* Sc3InAl2N6 (Amm2), -1.2% uniaxial strain parallel to [010]: DFT-PBEsol energy relative to the unstrained structure 1.624 meV atom⁻¹, longitudinal stress in uniaxial tension (+) or compression (−) -3.869 GPa
* In6GaN7 (R3), uniaxial ε_[1-100] = +2.4%, ε⊥ = 0: PET-OMat-S (machine-learned potential) energy relative to the unstrained structure 5.877 meV atom⁻¹, longitudinal stress in uniaxial tension (+) or compression (−) 5.050 GPa
* Sc4RhCo2Hg (R-3m), +2.4% equibiaxial strain in (0001): MACE-MPA-0 (machine-learned potential) energy relative to the unstrained structure 8.903 meV atom⁻¹, average in-plane stress (σxx + σyy)/2 (tensile > 0) 3.442 GPa
* SrB2PbO6 (R-3), -1.5% biaxial strain in the (0001) plane: DFT (r2SCAN) energy relative to the unstrained structure 3.695 meV atom⁻¹, average in-plane stress (σxx + σyy)/2 (tensile > 0) -2.918 GPa
* LaBiS (P4/nmm), -2.4% biaxial strain in (001), no Poisson relaxation: DFT (r2SCAN) energy relative to the unstrained structure 21.07 meV atom⁻¹, average in-plane stress (σxx + σyy)/2 (tensile > 0) -5.231 GPa
* PbCdSTe (R3m), +3% biaxial strain in the (0001) plane, other dimensions held: MACE-MPA-0 (machine-learned potential) energy relative to the unstrained structure 14.02 meV atom⁻¹, average in-plane stress (σxx + σyy)/2 (tensile > 0) 2.194 GPa
* HfZrTiNi4As3P (Pm), -1% equibiaxial strain in (001): MACE-MPA-0 (machine-learned potential) energy relative to the unstrained structure 2.178 meV atom⁻¹, average in-plane stress (σxx + σyy)/2 (tensile > 0) -2.294 GPa
* CaZrSiGeO7 (P1), -2.4% biaxial strain in (001), no Poisson relaxation: PET-OMat-S (machine-learned potential) energy relative to the unstrained structure 14.08 meV atom⁻¹, average in-plane stress (σxx + σyy)/2 (tensile > 0) -7.284 GPa
* wurtzstannite copper zinc silicon selenide, -1% equibiaxial strain in (010): DFT (r2SCAN) energy relative to the unstrained structure 1.755 meV atom⁻¹, average in-plane stress (σxx + σyy)/2 (tensile > 0) -1.308 GPa
* Hf2FeCo6 (C2/m), +3% biaxial strain in (010), no Poisson relaxation: DFT-PBEsol (remark: doubtful) energy relative to the unstrained structure 29.27 meV atom⁻¹
* Fe5Co5PtNi (Imm2), +0.5% equibiaxial strain in (001): EAM (force field) energy relative to the unstrained structure 0.261 meV atom⁻¹, average in-plane stress (σxx + σyy)/2 (tensile > 0) 0.739 GPa
* In8AlGaP6Sb4 (C2), +4.5% shear strain between [100] and [010]: PET-OMAD-S+D3(BJ) (machine-learned potential) energy relative to the unstrained structure 5.443 meV atom⁻¹, shear stress σs 1.409 GPa
* pyrite-type lead(IV) oxide, +3% uniaxial strain parallel to [111]: DFT (r2SCAN) energy relative to the unstrained structure 6.481 meV atom⁻¹, longitudinal stress in uniaxial tension (+) or compression (−) 5.558 GPa
* B2 MnPd (Pm-3m), -2.4% biaxial strain in the (001) plane: OFR2 (remark: not the ground state; doubtful) energy relative to the unstrained structure -7.462 meV atom⁻¹
* BaHfAsPO8 (Cm), +0.8% biaxial strain in the (100) plane: DFT (r2SCAN) energy relative to the unstrained structure 0.779 meV atom⁻¹, average in-plane stress (σxx + σyy)/2 (tensile > 0) 1.289 GPa
* InAlAs2 (P3m1), -3% biaxial strain in (11-20), no Poisson relaxation: DFT (r2SCAN) energy relative to the unstrained structure 24.29 meV atom⁻¹, average in-plane stress (σxx + σyy)/2 (tensile > 0) -5.378 GPa
* CaCu2O3 (Pmmn), -3% uniaxial strain along [100]: PET-OMAD-S (machine-learned potential) energy relative to the unstrained structure 3.967 meV atom⁻¹, longitudinal stress in uniaxial tension (+) or compression (−) -2.783 GPa
* Co2HfSi2 (I4/mmm), +2% uniaxial strain parallel to [110]: PET-OMat-S (machine-learned potential) energy relative to the unstrained structure 4.520 meV atom⁻¹, longitudinal stress in uniaxial tension (+) or compression (−) 5.266 GPa
* CrNi3 (Pmmm), +1.5% equibiaxial strain in (001): MEAM (force field) energy relative to the unstrained structure 5.311 meV atom⁻¹, average in-plane stress (σxx + σyy)/2 (tensile > 0) 4.990 GPa
* Ag4SiGeS6 (P1), -2% uniaxial strain parallel to [100]: DFT (r2SCAN) energy relative to the unstrained structure 1.367 meV atom⁻¹, longitudinal stress in uniaxial tension (+) or compression (−) -0.978 GPa
* Cd5Zn2Se2Te5 (R3m), +2.4% uniaxial strain parallel to [0001]: DFT-PBEsol energy relative to the unstrained structure 3.178 meV atom⁻¹, longitudinal stress in uniaxial tension (+) or compression (−) 1.480 GPa
* RuIr3O8 (Immm), -3% biaxial strain in (100), no Poisson relaxation: PET-MAD-S 1.6 (machine-learned potential) energy relative to the unstrained structure 35.26 meV atom⁻¹, average in-plane stress (σxx + σyy)/2 (tensile > 0) -19.48 GPa
* Li2Ba2BiSb (Imma), +1% equibiaxial strain in (001): MACE-MPA-0 (machine-learned potential) energy relative to the unstrained structure 1.202 meV atom⁻¹, average in-plane stress (σxx + σyy)/2 (tensile > 0) 0.593 GPa
* Zr2Ir3CuSi4 (P-4m2), +1% equibiaxial strain in (001): MACE-MPA-0 (machine-learned potential) energy relative to the unstrained structure 0.627 meV atom⁻¹, average in-plane stress (σxx + σyy)/2 (tensile > 0) 0.692 GPa
* MgZn3S3Te (P3m1), +2.25% shear strain between [0001] and [1-100]: PET-MAD-S 1.6+D3(BJ) (machine-learned potential) energy relative to the unstrained structure 0.767 meV atom⁻¹, shear stress σs 0.468 GPa
* Os4FeGa5 (P4/mmm), -0.8% equibiaxial strain in (110): PET-OMat-S (machine-learned potential) energy relative to the unstrained structure 1.909 meV atom⁻¹, average in-plane stress (σxx + σyy)/2 (tensile > 0) -2.827 GPa
* In3Al2GaN5As (Cm), -1.5% uniaxial strain parallel to [010]: MACE-MPA-0 (machine-learned potential) energy relative to the unstrained structure 1.307 meV atom⁻¹, longitudinal stress in uniaxial tension (+) or compression (−) -1.887 GPa
* Ba2LaTaO6 (R-3), +1.5% uniaxial strain parallel to [1-100]: BEEF-vdW energy relative to the unstrained structure 0.469 meV atom⁻¹, longitudinal stress in uniaxial tension (+) or compression (−) 1.577 GPa
* Sc2AgZn (Pmma), +1% equibiaxial strain in (001): MACE-MPA-0 (machine-learned potential) energy relative to the unstrained structure 1.685 meV atom⁻¹, average in-plane stress (σxx + σyy)/2 (tensile > 0) 1.350 GPa
* ZrAu2Al (P6_3/mmc), -2.4% equibiaxial strain in (0001): MACE-MPA-0 (machine-learned potential) energy relative to the unstrained structure 18.65 meV atom⁻¹, average in-plane stress (σxx + σyy)/2 (tensile > 0) -6.688 GPa
* Ag2HgSnSe4 (Pmn21), +2% uniaxial strain along [001]: DFT-PBEsol energy relative to the unstrained structure 1.975 meV atom⁻¹, longitudinal stress in uniaxial tension (+) or compression (−) 1.181 GPa
* TaNbSi3C5 (P3m1), +2% uniaxial strain parallel to [1-100]: SevenNet-0 (machine-learned potential) energy relative to the unstrained structure 3.151 meV atom⁻¹, longitudinal stress in uniaxial tension (+) or compression (−) 4.324 GPa